Within vdW-DF2, substitutional cadmium on the zinc site (next to 3 Pt and 5 Zn) in Ca-Pt-Zn compound Ca3Pt4Zn7 (space group P-1) (1 in 14) is found to have a density of states within about 0.4 eV of the Fermi level of 0.377 states/eV per atom.

Within HSE06, Ca2Ni2GaC (space group Immm) is found to have a density of states within about 0.4 eV of the Fermi level of 0.300 states/eV per atom.

FeSi2 (space group P4/mmm) was studied in HSEsol, where its density of states within about 0.4 eV of the Fermi level equals 0.256 states/eV per atom.

Cu2HfIn2Ni2Ti (space group P-4m2) was studied in r2SCAN+rVV10, where its density of states within about 0.4 eV of the Fermi level equals 0.450 states/eV per atom.

Within r2SCAN, substitutional manganese on the ruthenium site in Ru-Ir-Zn compound Ru2Ir3Zn (space group P4/mmm) (25% Mn) is found to have a density of states within about 0.4 eV of the Fermi level of 0.769 states/eV per atom, a spin polarisation near the Fermi level of 16.70 %, a net spin moment of the cell of 2.03 μB and a largest spin moment on one atom of 3.337 μB.

A neutral tin-on-phosphorus antisite defect in Sr4SnP (strontium tin phosphide) (space group P4/mmm) (24-atom cell) was studied in HSE06, where its density of states within about 0.4 eV of the Fermi level equals 0.335 states/eV per atom.

Within r2SCAN, a neutral Ga-on-Y antisite in Y4PdGa12 (space group Im-3m) (34-atom cell) is found to have a density of states within about 0.4 eV of the Fermi level of 0.292 states/eV per atom.

V substituting for Mo in TiMo2AlC2 (space group P63/mmc) (6.25% V) was studied in HSE06 (remark: doubtful: the average over energy may be far from the value at the Fermi level itself, and can even change the other way), where its density of states within about 0.4 eV of the Fermi level equals 0.352 states/eV per atom.

A neutral tantalum vacancy (next to 2 C and 1 N) in CNTa4 (space group C2/m) (36-atom cell) was studied in r2SCAN+SOC, where its density of states within about 0.4 eV of the Fermi level equals 0.330 states/eV per atom.

C3N4Zr7 (space group C2/m) was studied in HSE06, where its density of states within about 0.4 eV of the Fermi level equals 0.213 states/eV per atom.

Substitutional gallium on the antimony site in Ge2SbSc4 (space group I-42d) (1 in 4) was studied in r2SCAN+SOC, where its density of states within about 0.4 eV of the Fermi level equals 0.656 states/eV per atom.

Substitutional manganese on the tin site in AgCu2SnSe4 (silver copper tin selenide) (space group I-42m) (1 in 4) was studied in r2SCAN, where its density of states within about 0.4 eV of the Fermi level equals 0.553 states/eV per atom, its spin polarisation near the Fermi level equals 9.21 %, its net spin moment of the cell equals 2.293 μB and its largest spin moment on one atom equals 3.926 μB.